Simulation summary

We ran SevenNet-l3i5 (machine-learned potential) on hexagonal CuSeTeTi$_{6}$ (No. 174) and found that its volume per atom is 17 Å³ per atom.

When Li2RhGa (F-43m) (+2.4% biaxial strain in the (001) plane, other dimensions held) is calculated with HSE06, the computed band gap is 0.0 eV.